Within PBEsol, Ge-doped Σ13 (31-40)[0001] symmetric tilt grain boundary in hcp Ru (1 solute atom per 0.83 nm²) (remark: the same calculation in r2SCAN missed its lab check) is found to have a segregation energy from a substitutional site in bulk Ru (negative if bound) (most stable site) of -1.32 eV.